Simulation summary

compound, symmetry, system, functional, remark, minimum optical phonon frequency ω_min at the Γ point (imaginary modes negative) [cm-1]
ReCrB2, Amm2, -, DFT (PBEsol), -, 194.9
MgCdO2, R3m, at 4 GPa, DFT (PBEsol), -, 75.10
KRbLaYTe4, P2/m, -, HSE06 hybrid DFT, -, 47.19
ordered Mg1.75Zn0.25Sn, P-43m, -, r2SCAN meta-GGA, -, 51.59
ZrRuGa, Imma, -, PET-OMat-S (machine-learned potential), -, -80.00
CuPdAg4, C2/m, -, DFT (PBEsol), -, 72.97
Au4PdSn3, Pmm2, -, HSE06 hybrid DFT, -, 19.81
GdCuMnGe2, I-4m2, "(100)-plane biaxial strain: -3.6%, cell clamped out of plane", r2SCAN meta-GGA, -, 100.5
Ge2As2Te5, P-3m1, -, r2SCAN+rVV10, -, -75.01
ordered Zn0.5Hg0.5Se0.25Te0.75, P3m1, -1.6% biaxial strain parallel to (10-10), r2SCAN meta-GGA, -, 17.07
NiPt2Au9, C2/m, "(001)-plane biaxial strain: +3%, cell clamped out of plane", EAM (force field), -, 28.98
FeCo2Mg4, I4/mmm, -, r2SCAN meta-GGA, doubtful: it relaxed to a cell whose proportions differ from the given one's by over 8%, -71.09
Ca2AuAs, Fm-3m, -, MACE-MPA-0 (machine-learned potential), -, 77.84
Ti4Fe, I4/m, -, HSE06 hybrid DFT, -, -66.49
In4GaN3As2, R3m, -, DFT (PBEsol), -, 24.88
CuAl2-type In2Cu, I4/mcm, +4.5% shear strain between [001] and [100], HISS, -, 68.83